First-principles data

Task: estimate the HSE06 result for Rb2GeF6 (space group P-3m1).
Answer: calculated band gap 8.69 eV

Q: What does r²SCAN give for Nb4C3S (space group P3m1)?
A: The volume is 12.4 Å³/atom.

Task: estimate the r²SCAN result for rutile germanium(IV) oxide.
Answer: net moment 0.00 μB/atom

Task: estimate the r²SCAN result for AlTe (space group P63/mmc).
Answer: mean electron mass 0.45 m_e

Task: estimate the r²SCAN result for KNa2B3O6 (space group P21/c).
Answer: density 2.44 g/cm³, energy above competing phases 15 meV/atom and cohesive energy 5.65 eV/atom

Q: What does r²SCAN, of the electrons alone, at long wavelengths give for Pt3P2S8 (space group P-3m1, no. 164)?
A: The birefringence is 0.004 and the refractive index is 2.442.

Q: What does r²SCAN give for barium aluminum silicate (space group P21/c, no. 14)?
A: The calculated band gap is 5.57 eV.

Q: What does r²SCAN+rVV10 give for Ta2AlC MAX phase (space group P63/mmc)?
A: The highest plasma frequency of any direction is 5.92 eV and the difference between the highest and the lowest plasma frequency is 3.46 eV.

Task: estimate the rev-vdW-DF2 result for antifluorite sodium monoxide.
Answer: net moment 0.00 μB/atom

Task: estimate the a learned potential, harmonic, on a structure that the potential relaxed and DFT didn't result for Ta3NiH4 (space group P4/mmm, no. 123) (element: H).
Answer: lowest optical phonon at Γ (negative if imaginary) by a learned potential 78 cm⁻¹, highest phonon at Γ without the LO shift by a learned potential 1375 cm⁻¹, lowest phonon among the waves that double the cell (negative if imaginary) by a learned potential -118 cm⁻¹, most imaginary phonon (negative, or 0 if there is none) by a learned potential -130 cm⁻¹ and top of the phonon spectrum by a learned potential 1409 cm⁻¹

Task: estimate the r²SCAN+rVV10 result for La3Pt3Bi4 (space group I-43d, no. 220).
Answer: energy of formation -1.03 eV/atom

Task: estimate the PBEsol result for D022 titanium trialuminide (space group I4/mmm, no. 139).
Answer: phonon-limited resistivity at 300 K along the best direction 9.69 μΩ cm, ratio of the highest to the lowest resistivity by direction 1.08, resistivity at 300 K of a square wire 8 nm wide 27.4 μΩ cm and product of density and phonon-limited resistivity at 300 K 34.0 μΩ cm g/cm³

Q: What does r²SCAN+rVV10 give for LaAcBr4F2 (space group P-6m2, no. 187)?
A: The highest vibration at Γ, without the longitudinal shift is 325 cm⁻¹, the strongest Raman line between 120 and 400 cm⁻¹ is 143 cm⁻¹, the scattering efficiency of the strongest Raman line between 120 and 400 cm⁻¹ is 216.8 10⁻⁹ per cm and steradian, the scattering efficiency of all the Raman lines between 120 and 400 cm⁻¹, longitudinal ones aside is 229.4 10⁻⁹ per cm and steradian and the share of the strongest Raman line between 120 and 400 cm⁻¹ in the spectrum's area is 67 %.

Q: What does r²SCAN give for TiVSi4 (space group F222)?
A: The volume is 13.2 Å³/atom.

Q: What does r²SCAN+rVV10 give for Na5Bi4 (space group Immm, no. 71)?
A: The energy of formation is -0.39 eV/atom.

Task: estimate the r²SCAN+rVV10 result for RaSrSb (space group I4/mmm, no. 139).
Answer: energy of formation -1.04 eV/atom

Task: estimate the r²SCAN+D3 result for L-SbOF (space group Pnma).
Answer: energy of formation -1.92 eV/atom

Task: estimate the Boltzmann equation in PET-MAD (on a structure that the potential relaxed and DFT didn't) result for Na2CuP (space group Cmcm, no. 63) (temperature: 300).
Answer: free path beyond which half of the heat is carried at 300 K by the Boltzmann equation in a learned potential 9.8 nm

Q: What does HSE06 give for α-Zr2N2S?
A: The energy of formation is -1.87 eV/atom.

Q: What does r²SCAN+rVV10 give for Hg3SO4 (space group C2)?
A: The density is 8.22 g/cm³ and the cohesive energy is 2.99 eV/atom.

Task: estimate the r²SCAN result for Na3MoO4Cl (space group P-43m, no. 215).
Answer: density 2.77 g/cm³, energy above competing phases 105 meV/atom and cohesive energy 4.49 eV/atom

Task: estimate the r²SCAN+rVV10 result for B2TeO6 (space group P-3, no. 147).
Answer: density 4.32 g/cm³ and cohesive energy 5.42 eV/atom

Task: estimate the r²SCAN+rVV10 result for ZnGeSbP (space group P2221, no. 17).
Answer: density 5.13 g/cm³, energy above competing phases 37 meV/atom and cohesive energy 3.15 eV/atom

Task: estimate the PBE result for CaPd2In (space group Fm-3m, no. 225).
Answer: density 7.79 g/cm³, energy above competing phases 9 meV/atom, cohesive energy 3.56 eV/atom and states at Fermi level 0.50 per eV per atom